Calculated properties

Crystal & Case & Method & Newly formed Cu–Cl bond distance in product 1 [angstrom] & Cu–Cl Mayer bond order in the first product (new bond) & Hirshfeld charge of Cu in the first product [e] & r(H–O) for the bond formed in the second product [angstrom] & Mayer's bond order for the new hydrogen-oxygen bond in the second-listed product \\
\hline
the gas-phase protolysis Cu(P(CH3)3)(acac) + HCl → Cu(P(CH3)3)Cl + Hacac & Hacac: acetylacetone (enol), acac: acetylacetonate & ωB97X-D3(BJ) & 2.11 & 0.97 & 0.21 & 1.01 & 0.86 \\